Simulation summary

## amorphous HfO2 with 6.7 OH per nm², reaction HfCl4 → HfCl3* + Cl* at a full inhibitor layer of pivalic acid (bound by tBuCOOH + OH* → C5H9O2* + H2O; 3.3 per nm²), 1.19 nm² cell
HSE06-D3(BJ)//r²SCAN+rVV10 results
remark: not checked against measurements; a product has no bond to the surface, and might desorb; a surface atom is drawn up, over an unknown barrier; one patch of a glass that a learned potential made
final-state energy with products adsorbed, relative to reactants at infinite separation: -0.35 eV